Computed values

At the r2SCAN+rVV10 level, Pb3Zn3V2TeO14 in P321 shows a shear modulus of 28 GPa and a Young's modulus E of 75 GPa.
At the r2SCAN level, TaZn₃ in #221 shows a V/N of 14.7 A^3/atom.
At the QSGW level, Ga₂SiSe in #122 shows a calculated energy gap of 2.10 eV.
According to Boltzmann equation in the hybrid HSE06, hexagonal Li2O2 in P63/mmc (temperature: 300) has an average lattice thermal conductivity at 300 K from the Boltzmann transport equation (HSE06) of 4.97 W/m-K, a smallest eigenvalue of κ_lat (HSE06, phonon BTE, T = 300 K) of 4.41 W/m-K, a ratio of maximum to minimum directional lattice thermal conductivity at 300 K from the Boltzmann transport equation with HSE06 of 1.19, an average phonon broadening relative to mode frequency at 300 K from the BTE with the HSE06 hybrid functional of 5.30 % and a relative coherence contribution to the lattice thermal conductivity at 300 K (BTE, HSE06) of 13.00 %.
According to r2SCAN, AlZr₄N₃ in #194 has a net magnetization of 0.00 Bohr magnetons per atom.
At the HSE06 level, hexagonal La₂O₂S in #164 shows a calculated min. direct gap of 4.45 eV.
According to r2SCAN, Ba3O2Br in P21/m has a V/N of 34.0 A^3/atom.
According to HSE06, GeSe₂ in #15 has a calculated min. direct gap of 2.11 eV. Experiment gives GeSe2 (P21/c) a band gap of 2.5 eV (crystalline).
At the r2SCAN level, AlGe in #194 shows a current spin polarization P (majority minus minority) of 0.00 %, a lowest plasma frequency ω_p along any direction of 4.11 eV, a maximum directional plasma frequency ω_p,max of 10.44 eV, a ρ_0λ of 12.1 10⁻¹⁶ Ω m², a resistivity × electron MFP, best axis of 5.9 10⁻¹⁶ Ω m² and a resistivity × electron MFP, worst axis of 25.4 10⁻¹⁶ Ω m².
According to HSE06, SrFeSbO₅ in #15 has a calculated energy gap of 3.98 eV.
According to PBEsol, the (113) surface of Nb3Pd in Cmmm has a work function of 4.42 eV.
At the strained cells' levels (r2SCAN, without spin-orbit coupling) level, NaBeSb in P63/mmc (temperature: 900, bands: hse06, carriers: holes, doping: 19) shows a hole deformation potential of 3.2 eV.
According to r2SCAN+rVV10, PbZrO₄ in #88 has a ΔE_f of -2.38 eV per atom.
At the anisotropic Eliashberg theory in r2SCAN level, Nb₇B₄C₄ in #71 shows an anisotropic Eliashberg Tc with the r2SCAN functional (incl. SOC correction, if any) of 3.5 K.
At the Boltzmann equation in r2SCAN, with Mg's mass set to 137 level, MgAl₂SiN₄ in #121 (temperature: 300, mass of: Mg, mass: 137.0) shows a r2SCAN Boltzmann-transport lattice thermal conductivity κ_lat at 300 K, averaged over x, y and z, with the mass of one element artificially changed of 61.44 W/m-K, a phonon thermal conductivity κ_ph in the highest-κ direction at 300 K, from the Boltzmann equation with r2SCAN and a modified mass for one element of 63.67 W/m-K, a minimum over directions of the lattice thermal conductivity κ_l at 300 K from r2SCAN Boltzmann transport with mass substitution on one element of 56.98 W/m-K, a κ_L,max/κ_L,min at 300 K (r²SCAN, BTE, mass of one element modified) of 1.12, a mean phonon thermal conductivity of the isotopically pure crystal at 300 K from the Boltzmann transport equation in r2SCAN, with the mass of one element altered of 67.00 W/m-K and a mean phonon Γ/ω at 300 K (r2SCAN BTE, atomic mass of one species altered) of 0.37 %.
According to PBE0, Ca3Zr2O7 in Cmcm (remark: without LO-TO splitting) has a highest Γ-point phonon frequency of 797 1/cm.
At the PBEsol level, YScZn in #129 (remark: the magnetic order is undecided) shows a largest site-resolved magnetic moment of 0.24 μB, a saturation magnetization of 0.09 T, an unsigned degree of spin polarisation at E_F of 5 % and a lowest energy among non-FM spin configurations, referenced to FM of 1 meV per magnetic atom.
According to r2SCAN, Ag₅In₂Cl₁₂ in #2 has a K_0 of 22 GPa.
At the r2SCAN level, Mn₂Fe₃Ga₃ in #47 shows a largest site-resolved magnetic moment of 3.15 μB, a saturation magnetization of 1.52 T, an unsigned degree of spin polarisation at E_F of 21 % and a lowest energy among non-FM spin configurations, referenced to FM of 29 meV per magnetic atom.
According to r2SCAN, the (210) CdZn₃Te₄ surface in #215 has an E_surf of 0.39 J/m^2.
At the r2SCAN level, the (001) surface of Zn3In2O6 in P1 shows an E_surf of 0.42 J/m^2.
At the Boltzmann equation in the hybrid HSE06 level, Ag₂CuSbS₄ in #121 (temperature: 300) shows an average lattice thermal conductivity at 300 K from the Boltzmann transport equation (HSE06) of 1.06 W/m-K, a smallest eigenvalue of κ_lat (HSE06, phonon BTE, T = 300 K) of 0.95 W/m-K, a ratio of maximum to minimum directional lattice thermal conductivity at 300 K from the Boltzmann transport equation with HSE06 of 1.18, an average phonon broadening relative to mode frequency at 300 K from the BTE with the HSE06 hybrid functional of 5.30 % and a relative coherence contribution to the lattice thermal conductivity at 300 K (BTE, HSE06) of 14.00 %.
At the HSE06, with r2SCAN's spin-orbit correction level, AgMgGaSe₃ in #8 shows a calculated energy gap of the photodiode's absorbing layer of 1.30 eV.
According to PBE0, K₂BeSnTe₄ in #121 has a net magnetization of 0.00 Bohr magnetons per atom.
At the r2SCAN level, Zr₅Pb₃Te in #193 shows a V/N of 23.3 A^3/atom.
At the Ziman's formula (on r2SCAN's electron-phonon coupling, with PBEsol's spin-orbit correction) level, Ta₄Nb₄Re in #12 (spin-orbit: if heavy) shows a temperature coefficient of the phonon-limited resistivity at 300 K (r2SCAN, with any spin-orbit correction) of 0.361 % per K.
According to r2SCAN, of the electrons alone, at long wavelengths, AgBC₄N₄ in #215 has a Δn of 0.000 and an index of refraction of 1.561.
According to r2SCAN, the (110) YAsP₄ surface in #11 has an E_surf of 0.75 J/m^2.
According to r2SCAN, Sc₅NCl₈ in #12 has a ΔE_f of -2.24 eV per atom.
According to r2SCAN+rVV10 with the gap of HSE06, with independent particles, InSbTe₃ in #160 has a max. principal RI (λ = 1550 nm) of 4.28.
According to r2SCAN, Mg2IrIn in F-43m has a K_0 of 108 GPa.
According to PBEsol, Zn₄Te₃Se in #215 (temperature: 300) has a κ_lat,c (300 K, BTE, PBEsol) of 12.92 W/m-K.